Computed values

Formula & Case & Theory & Remark & O 1s binding energy shift in the initial-state approximation, relative to the O mean in the pristine film [eV] & O 1s binding energy shift without final-state effects, relative to the same atom in the absence of the defect [eV] \\
\hline
low-density amorphous InGaZnO$_{4}$ (5.53 g/cm³) & O atom (bonded to 1 Ga and 3 Zn; 2.80 Å from the defect) at an O vacancy holding one H (charge -1; as H on metal; the missing O was bonded to 1 In, 1 Ga and 1 Zn; nearest metals Ga at 1.8 Å, Zn at 1.9 Å, In at 2.6 Å, Ga at 2.8 Å and Ga at 3.4 Å) & r2SCAN & not checked against measurements; a learned potential made the glass; metals trap two of the electrons, and in HSE06 such forms are almost never as stable as charge +1; without the cell's charged background, about 0.2 eV higher per unit of positive charge; with the core hole its sign may differ & 0.52 & 0.26 \\